Simulation summary

CH3CHCHC on Ru(0001)
functional: RPBE//rev-vdW-DF2
remark: the same calculation in rev-vdW-DF2 missed its lab check
formation energy (against CH4(g) and H2(g)): 4.19 eV